Simulation summary

We ran CCSD(T)//ωB97X-D3(BJ) on the gas-phase ion-pair formation e⁻ + SbCl2(NEt2) → SbCl2⁻ + NEt2⁺ (rearranged) + e⁻ (remark: not checked against measurements; a ground state's spin is unsure) and found that its thermochemical threshold at 0 K is 5.70 eV.
We ran r2SCAN-D4//ωB97X-D3(BJ) on the gas-phase dissociative ionization e⁻ + Zr(OMe)4(NHMe2) → Zr(OMe)4⁺ + HNMe2 + 2 e⁻ (remark: not checked against measurements) and found that its thermochemical threshold at 0 K is 9.36 eV.
When the gas-phase dissociative ionization e⁻ + Ti(NMe2)4 → Ti(NMe2)3 + NMe2⁺ (rearranged) + 2 e⁻ is calculated with r2SCAN-D4//ωB97X-D3(BJ) (remark: not checked against measurements), the thermochemical threshold at 0 K is 9.32 eV.
We ran CCSD(T)//ωB97X-D3(BJ) on the gas-phase dissociative electron attachment e⁻ + SiF3(NEt2) → SiF3 + NEt2⁻ (remark: not checked against measurements) and found that its thermochemical threshold at 0 K is 3.85 eV.
When the gas-phase dissociative ionization e⁻ + GaMe2(nBu) → GaMe2 + nBu⁺ (rearranged) + 2 e⁻ is calculated with CCSD(T)//ωB97X-D3(BJ) (remark: not checked against measurements), the thermochemical threshold at 0 K is 10.28 eV.
When the gas-phase dissociative electron attachment e⁻ + TeH(NHtBu) → Te(NHtBu) + H⁻ is calculated with PBE0-D3(BJ)//ωB97X-D3(BJ) (remark: not checked against measurements), the thermochemical threshold at 0 K is 1.87 eV.
When the gas-phase dissociative electron attachment e⁻ + SbMe2(NHtBu) → SbMe2 + NHtBu⁻ is calculated with B2GP-PLYP-D3(BJ)//ωB97X-D3(BJ) (remark: not checked against measurements), the thermochemical threshold at 0 K is 1.83 eV.
We ran r2SCAN-D4//ωB97X-D3(BJ) on the gas-phase dissociative ionization e⁻ + VCl3(NEt2) → VCl3 + NEt2⁺ (rearranged) + 2 e⁻ (remark: not checked against measurements) and found that its thermochemical threshold at 0 K is 8.19 eV.